Simulation summary

r²SCAN predicts that Ba4Zr3TiO12 in P4/mmm has a n(Ba 5p) per atom summed over filled states of 5.9, an occupied Ba 5p band center relative to the valence band maximum of -10.52 eV, a n(Zr 4d) per atom summed over filled states of 1.8, an occupied Zr 4d band center relative to the valence band maximum of -2.84 eV, a n(Ti 3d) per atom summed over filled states of 2.0 and an occupied Ti 3d band center relative to the valence band maximum of -2.66 eV.
r²SCAN with spin–orbit coupling predicts that TlSr2SbO6 in P21/c has a magnitude of the valence-band spin splitting of 0.00 meV, a k-linear spin-splitting coefficient of the valence band of 0.00 eV Å, a conduction-band spin splitting Δ_c of 0.00 meV and a conduction band spin splitting parameter α_c of 0.00 eV Å.
r²SCAN predicts that Cs3LuSb2O6 in P-3m1 has a closest Sb–O contact distance of 1.94 Å, a closest Lu–O contact distance of 2.25 Å and a closest Cs–O contact distance of 3.11 Å.
r²SCAN gives Gd2WO6 in P2_12_12_1 an electron effective mass for density of states calculations of 11 m₀, a 300 K effective density of conduction-band states N_C of 8.5e+20 cm^-3, a gap to the next-higher conduction band in the same spin channel of 0.00 eV, a hole effective mass of 15 m₀, an effective hole mass for density of states calculations of 14 m₀ and an effective density of states at the valence band edge at 300 K of 1.3e+21 cm^-3.
r²SCAN predicts that Hf2Ni3AgAl2 in P3m1 has a volume per atom of 15.2 Å³/atom.
r²SCAN gives Ca2PdSn2 in P4/mbm a main component V_zz of the EFG tensor at Ca of 1.64 ×10²¹ V/m², a Ca quadrupolar asymmetry parameter η_Q of 0.17, a modulus of the calcium nuclear quadrupole coupling e²Qq/h of 1.62 MHz, a position of the highest-frequency peak in the calcium NQR spectrum of 0.345 MHz, a main component V_zz of the EFG tensor at Pd of 2.08 ×10²¹ V/m² and a Pd quadrupolar asymmetry parameter η_Q of 0.00.
r²SCAN+rVV10 gives Ba2Po3 in P-1 a d_NN(Po–Po) of 3.23 Å and a closest Ba–Po contact distance of 3.55 Å.
r²SCAN+rVV10 gives Pb2ThCl8 in Cm a formation energy per atom of -1.94 eV/atom.
r²SCAN gives Nb2VAuN in P4/mmm a real part ε_1 of the complex permittivity for 633 nm light of 7.9 and an imaginary part of the dielectric function at 633 nm of 23.
r²SCAN gives MnRh3Zn4 in P4/mmm a Mn atomic magnetic moment μ(Mn) of 3.86 μB.
r²SCAN+rVV10 predicts that CsCd2Cl5 in Cmcm has an energy separation between the two highest valence bands of 0.15 eV.
r²SCAN+rVV10 gives EuPSe3 in P2_1/c a single-crystal elastic constant C11 of 50.2 GPa, a single-crystal elastic constant C12 of 26.4 GPa, a single-crystal elastic constant C13 of 25.5 GPa, a single-crystal elastic constant C22 of 52.0 GPa, a single-crystal elastic constant C23 of 29.9 GPa and a single-crystal elastic constant C33 of 55.6 GPa.
r²SCAN gives Ti2V2In in I4/mmm a highest spin moment in any atom-centred sphere of 1.55 μB.
r²SCAN gives SrYMnS4 in P-1 a single-crystal elastic constant C45 of -1.6 GPa, a single-crystal elastic constant C46 of 7.8 GPa and a single-crystal elastic constant C56 of -2.1 GPa.
r²SCAN predicts that Rb2KAlF6 in Fm-3m has a Pugh's ratio B/G of 2.08, a longitudinal wave speed c_L of 4.54 km/s, a transverse elastic wave velocity v_t of 2.46 km/s, a Debye velocity of 2.74 km/s, a Debye temperature (Θ_D) of 323 K and a minimal lattice thermal conductivity (k_min) of 0.82 W/m-K.
r²SCAN gives AgCu(SO4)2 in C2/m a fractional change in magnetic moment per fractional change in volume of 0.13 and a bulk modulus under hydrostatic loading of 54.2 GPa.